- GaInZnTe4 in I-4: r2SCAN crystallographic density Dx 5.567 g cm⁻³, mean nearest-neighbor separation 2.675 Å, cell parameter a 6.060 Å, c-axis length 12.35 Å, avg. distance from In to its 4 NNs 2.812 Å, avg. distance from Ga to its 4 NNs 2.647 Å